First-principles data

WC predicts that the Pb_As defect (site 2 of 2) in a sheet of As2S2Se (1 in every 8 substituted) (remark: doubtful) has an E_vac − EF of 5.53 eV.
DFT-PBEsol gives the (11-20) surface of HfTi2MoN4 in P-3m1 (4.4 Å film) an E_vac − EF of 3.52 eV.
MS0 gives the Au2IrMg3(110) surface in P4/mmm, #123 (11.0 Å slab) an E_vac − EF of 4.32 eV.
DFT-HSE06 predicts that the GaHf2N(10-10) surface in P6_3/mmc, #194 (11.0 Å slab) has an E_vac − EF of 3.92 eV.
DFT-r2SCAN gives the (110) surface of TaSe4 in P4/mcc (16.7 Å film) an E_vac − EF of 4.06 eV.
BEEF-vdW predicts that the InNi2Zr2(110) surface in Cmmm, #65 (11.3 Å slab) has an E_vac − EF of 3.84 eV.
DFT-r2SCAN gives the CaGaScZn(110) surface in F-43m, #216 (9.7 Å slab) an E_vac − EF of 3.20 eV.
r2SCAN+rVV10 gives a 2D form of Te6TiZr2 in C2/m, #12 (1 monolayer) an E_vac − EF of 4.98 eV.
vdW-DF3-opt2 gives the (100) surface of Ir3Zn in I4/mmm (5.7 Å film) an E_vac − EF of 5.54 eV.
DFT-r2SCAN predicts that the CaGe6Ni4(100) surface in I-42m, #121 (9.4 Å slab) has an E_vac − EF of 4.46 eV.
DFT-r2SCAN predicts that the CuIn5(100) surface in I4/mcm, #140 (7.0 Å slab) has an E_vac − EF of 4.09 eV.
DFT-HSE06 gives the Cu2Pd5Sb(100) surface in I4/mmm, #139 (4.0 Å slab) an E_vac − EF of 4.59 eV.
r2SCAN+D3(BJ) gives the v_Ta[0] defect in a sheet of CSe3Ta3 (simulation box of 28 atoms) (remark: doubtful) an E_vac − EF of 5.07 eV.
DFT-PBEsol predicts that a (001)-cut slab of In2IrSr (~8 Å thick, outermost In replaced by Ga) (remark: doubtful) has an E_vac − EF of 3.75 eV.
DFT-r2SCAN predicts that the (11-20) surface of MgAlB4 in P6/mmm (9.1 Å film) has an E_vac − EF of 4.63 eV.
DFT-r2SCAN gives the Pd4ScSn2Y(11-20) surface in R-3m, #166 (9.3 Å slab) an E_vac − EF of 3.72 eV.
r2SCAN+SOC predicts that the Pt5Sc2Zn(100) surface in Pbam, #55 (8.3 Å slab) has an E_vac − EF of 3.99 eV.
DFT-r2SCAN gives the Au6CrPd2(010) surface in C2/m, #12 (7.9 Å slab) (remark: not the ground state) an E_vac − EF of 4.89 eV.
DFT-PBEsol gives the PtSi2Zr(001) surface in Cmcm, #63 (9.8 Å slab) an E_vac − EF of 4.48 eV.
AM05 predicts that the (100) surface of Nb5Bi in Cmmm (6.9 Å film) has an E_vac − EF of 4.04 eV.
DFT-r2SCAN predicts that a (10-10) film of Cu7Zn2 (about 12 Å thick, with Ni for the outermost Cu) has an E_vac − EF of 4.71 eV.
r2SCAN+SOC gives the B3W4(110) surface in C2/m, #12 (11.8 Å slab) an E_vac − EF of 3.99 eV.
DFT (LDA) gives the AsPtSr(110) surface in I4_1md, #109 (13.6 Å slab) an E_vac − EF of 3.80 eV.
HISS gives the AlCr4Nb5(110) surface in P4/mmm, #123 (8.8 Å slab) an E_vac − EF of 4.75 eV.